Computed values

tetragonal RhLaNaH6 (space group P42/mmc) | r²SCAN+rVV10 | highest plasma frequency 3.17 eV | ratio of the highest to the middle plasma frequency 3.7
monoclinic Nb2TaTe4 (space group P21/m) | r²SCAN+rVV10 | highest plasma frequency 2.88 eV | ratio of the highest to the middle plasma frequency 4.1
Mn5Si3-type Y5Si3 | r²SCAN+rVV10 | highest plasma frequency 1.72 eV | ratio of the highest to the middle plasma frequency 1.0
BaMo3S3 (space group P63/m) | r²SCAN+rVV10 | highest plasma frequency 4.50 eV | ratio of the highest to the middle plasma frequency 5.9
orthorhombic PtNaK2Ge4 (space group Pmmn) | r²SCAN+rVV10 | highest plasma frequency 3.76 eV | ratio of the highest to the middle plasma frequency 1.0
rhombohedral Pb8AgCs6 (space group R-3) | r²SCAN+rVV10 | highest plasma frequency 2.41 eV | ratio of the highest to the middle plasma frequency 6.8
hexagonal Bi3Pd3Cs2 (space group P-6m2) | r²SCAN+rVV10 | highest plasma frequency 4.21 eV | ratio of the highest to the middle plasma frequency 3.1